First-principles data

| Compound | Case | Theory | Remark | Activation barrier from the separately adsorbed reactants [eV] |
|---|---|---|---|---|
| ALD surface step HCOOH* + Cl* → HCOO* + HCl* on Mo(110) with 8.0 nm⁻² of preadsorbed Cl | surface cell area 1.12 nm² | r2SCAN+rVV10//rev-vdW-DF2 | the same calculation in rev-vdW-DF2 missed its lab check on clean surfaces' barriers; the layer rearranges into a higher form than its reference, and a lower one may exist; the barrier may be far too high, as the path may not begin at the reactant's lowest pose | 1.52 |